Simulation summary

compound & symmetry & case & method & theoretical energy band gap [eV] \\
\hline
cubic SnAuRhTi & F-43m & on the lattice of TiRhCuSn & HISS & 0.0 \\
monoclinic SnZnAg₂Se₂Te₂ & C2 & - & PBEsol & 0.0 \\
CS2 & P42/mnm & - & vdW-DF-cx & 2.8 \\
monoclinic ordered RbSr₀.₅Ca₀.₅As₀.₅P₀.₅ & Pm & -1.5% uniaxial strain along [100] & PBEsol & 1.2 \\